We ran r²SCAN on the (32$\bar{5}$1) twinning boundary in Ru (hcp) and found that its minimum Ru-Ru distance is 2.29 Å.
We ran rev-vdW-DF2 on Ru$_4$Si$_3$ [#62] and found that its minimum Ru-Ru distance is 2.651 Å, its nearest Ru–Si separation is 2.399 Å and its minimum Si-Si distance is 2.795 Å.
When ruthenium monoaluminide [#221] (uniaxial tension along [100] superimposed on a constant hydrostatic tensile stress of 2 GPa, other stress components relaxed, stress and strain relative to the hydrostatic state) is calculated with r²SCAN, the d$_{min}$(Ru–Ru) at peak stress (neighbor pairs of the unstrained lattice) is 2.86 Å, the largest separation of initially neighboring ruthenium atoms at the highest stress reached is 3.48 Å, the d$_{min}$(Al–Al) at peak stress (neighbor pairs of the unstrained lattice) is 2.86 Å, the largest separation of initially neighboring aluminum atoms at the highest stress reached is 3.48 Å, the shortest Ru–Al bond length at peak stress among bonds present in the unstrained crystal is 2.67 Å and the largest separation of initially neighbouring ruthenium and aluminum atoms at the highest stress reached is 2.67 Å.